{"compound": "Au3SbBi2", "space_group": "Cmcm", "method": "r2SCAN meta-GGA", "density of states N(E) averaged over approximately EF ± 0.4 eV [states/eV per atom]": 0.412}
{"compound": "La₂AsSe", "space_group": "Pmmn", "system": "Ge_As defect, on 1 of 8 sublattice sites", "method": "r2SCAN+D3(BJ)", "density of states N(E) averaged over approximately EF ± 0.4 eV [states/eV per atom]": 0.368}
{"compound": "Al₄CuNiCo₂", "space_group": "Amm2", "system": "V_Cu (q = 0) defect, calculated in a cell of 32 atoms", "method": "HSE06 hybrid DFT", "density of states N(E) averaged over approximately EF ± 0.4 eV [states/eV per atom]": 0.276}
{"compound": "BiPtCa₄O", "space_group": "I4mm", "system": "V_Bi (q = 0) defect, calculated in a cell of 35 atoms", "method": "HSE06 hybrid DFT", "density of states N(E) averaged over approximately EF ± 0.4 eV [states/eV per atom]": 0.291}
{"compound": "Y₈As₄PSe₃", "space_group": "R3̄m", "system": "As_Se (q = 0) defect, calculated in a cell of 32 atoms", "method": "r2SCAN+SOC", "density of states N(E) averaged over approximately EF ± 0.4 eV [states/eV per atom]": 0.253}
{"compound": "Ir₂NbTiY", "space_group": "I4̄m2", "system": "Pt_Ir defect, on 1 of 10 sublattice sites", "method": "BEEF-vdW", "density of states N(E) averaged over approximately EF ± 0.4 eV [states/eV per atom]": 0.699}
{"compound": "Ga₉Zr₂Y", "space_group": "P4/mmm", "system": "Nb_Zr defect, on 1 of 4 sublattice sites", "method": "r2SCAN+D3(BJ)", "density of states N(E) averaged over approximately EF ± 0.4 eV [states/eV per atom]": 0.378}
{"compound": "Mn2Ru2Rh2SiGe", "space_group": "P-4m2", "method": "DFT (PBEsol)", "density of states N(E) averaged over approximately EF ± 0.4 eV [states/eV per atom]": 0.529, "spin polarization P close to the Fermi level [%]": 86.74, "largest on-site spin moment [μB]": 3.361, "formation energy referenced to the F4̄3m phases of MnRuRhGe and MnRuRhSi [meV per atom]": 0.203}
{"compound": "Pd₂PtSc", "space_group": "P4/mmm", "method": "HSE06 hybrid DFT", "density of states N(E) averaged over approximately EF ± 0.4 eV [states/eV per atom]": 0.462}
{"compound": "Nb₇TaN₅", "space_group": "Amm2", "system": "V_Nb (q = 0) defect (site 4 of 4), calculated in a cell of 26 atoms", "method": "BEEF-vdW", "density of states N(E) averaged over approximately EF ± 0.4 eV [states/eV per atom]": 0.480}
{"compound": "In₃AsSb₂", "space_group": "Cm", "system": "As_Sb (q = 0) defect (next to 5 In and 1 Sb), calculated in a cell of 24 atoms", "method": "DFT (PBEsol)", "density of states N(E) averaged over approximately EF ± 0.4 eV [states/eV per atom]": 0.370}
{"compound": "ordered PtSSe₀.₅Te₀.₅", "space_group": "Cm", "system": "V_S (q = 0) defect (site 2 of 4), calculated in a cell of 36 atoms", "method": "DFT-LDA", "density of states N(E) averaged over approximately EF ± 0.4 eV [states/eV per atom]": 0.298}
{"compound": "ordered Hf₁.₅Zr₀.₅CSn", "space_group": "P3m1", "system": "Zr_Hf (q = 0) defect (site 2 of 3), calculated in a cell of 32 atoms", "method": "r2SCAN meta-GGA", "density of states N(E) averaged over approximately EF ± 0.4 eV [states/eV per atom]": 0.347}
{"compound": "RuFeLaGe₂", "space_group": "I4̄m2", "method": "r2SCAN meta-GGA", "density of states N(E) averaged over approximately EF ± 0.4 eV [states/eV per atom]": 0.703}
{"compound": "CuZr₅Sb₃", "space_group": "P6₃/mcm", "system": "Zr_Cu (q = 0) defect, calculated in a cell of 36 atoms", "method": "HSE06 hybrid DFT", "density of states N(E) averaged over approximately EF ± 0.4 eV [states/eV per atom]": 0.520}
{"compound": "AlAu₁₄Mg", "space_group": "P4/mmm", "system": "Mg_Au (q = 0) defect (site 4 of 5), calculated in a cell of 32 atoms", "method": "r2SCAN meta-GGA", "density of states N(E) averaged over approximately EF ± 0.4 eV [states/eV per atom]": 0.288}
{"compound": "orthorhombic perovskite VCaO₃", "system": "Sc_Ca defect, on 1 of 8 sublattice sites", "method": "DFT (PBEsol)", "density of states N(E) averaged over approximately EF ± 0.4 eV [states/eV per atom]": 0.420, "spin polarization P close to the Fermi level [%]": -2.10, "largest on-site spin moment [μB]": 0.426}
{"compound": "ordered ZnSnP₀.₅Sb₀.₅Bi", "space_group": "P1", "method": "r2SCAN meta-GGA", "density of states N(E) averaged over approximately EF ± 0.4 eV [states/eV per atom]": 0.053}
{"compound": "Pt₂ZrS₂Te₄", "space_group": "P3m1", "system": "V_S (q = 0) defect (site 2 of 2), calculated in a cell of 36 atoms", "method": "MS0", "density of states N(E) averaged over approximately EF ± 0.4 eV [states/eV per atom]": 0.347}
{"compound": "Mg3Y3ZnSi2", "space_group": "P-62m", "method": "r2SCAN meta-GGA", "density of states N(E) averaged over approximately EF ± 0.4 eV [states/eV per atom]": 0.428}
{"compound": "PdAuNiSn2", "space_group": "P3m1", "system": "Sb substituting for Sn (next to 3 Ni and 3 Pd), 1 in 12", "method": "DFT (PBEsol)", "density of states N(E) averaged over approximately EF ± 0.4 eV [states/eV per atom]": 0.388}
{"compound": "HfTaAl4", "space_group": "F-43m", "method": "HSE06 hybrid DFT", "density of states N(E) averaged over approximately EF ± 0.4 eV [states/eV per atom]": 0.356}
{"compound": "ScS₃", "space_group": "P2₁/m", "method": "rev-vdW-DF2", "remark": "doubtful", "density of states N(E) averaged over approximately EF ± 0.4 eV [states/eV per atom]": 0.193}
{"compound": "V₃Nb₅C₃N₅", "space_group": "P3m1", "method": "HSE06 hybrid DFT", "density of states N(E) averaged over approximately EF ± 0.4 eV [states/eV per atom]": 0.368}
{"compound": "Co₃FeMg₂", "space_group": "R3̄m", "system": "Ga_Co defect, on 1 of 12 sublattice sites", "method": "HISS", "remark": "doubtful: the result may owe much to the strain of another method's geometry", "density of states N(E) averaged over approximately EF ± 0.4 eV [states/eV per atom]": 0.247, "spin polarization P close to the Fermi level [%]": -3.54, "net spin magnetisation per cell [μB]": 30.26, "largest on-site spin moment [μB]": 3.080}
{"compound": "ZnAuLaAs₂", "space_group": "P3m1", "method": "HSEsol", "density of states N(E) averaged over approximately EF ± 0.4 eV [states/eV per atom]": 0.040}
{"compound": "PdPtRuTa", "space_group": "Pmmm", "method": "r2SCAN+D3(BJ)-ATM", "density of states N(E) averaged over approximately EF ± 0.4 eV [states/eV per atom]": 0.556}
{"compound": "PtYAs", "space_group": "P6₃/mmc", "method": "DFT-LDA", "density of states N(E) averaged over approximately EF ± 0.4 eV [states/eV per atom]": 0.284}
{"compound": "ordered HfTaTe₀.₅S₁.₅Se₂", "space_group": "Cm", "method": "DFT-LDA", "density of states N(E) averaged over approximately EF ± 0.4 eV [states/eV per atom]": 0.408}
{"compound": "A15 Nb3Sn", "space_group": "Pm-3n", "method": "HSEsol", "density of states N(E) averaged over approximately EF ± 0.4 eV [states/eV per atom]": 0.941}
{"compound": "ordered Hf₀.₅Ti₀.₅Ni₂", "space_group": "F4̄3m", "system": "Ti_Ni (q = 0) defect, calculated in a cell of 24 atoms", "method": "HSEsol", "density of states N(E) averaged over approximately EF ± 0.4 eV [states/eV per atom]": 0.628}
{"compound": "Y₆SbP₂S₃", "space_group": "P1̄", "system": "Se_S defect (site 2 of 2), on 1 of 9 sublattice sites", "method": "DFT (PBEsol)", "density of states N(E) averaged over approximately EF ± 0.4 eV [states/eV per atom]": 0.314}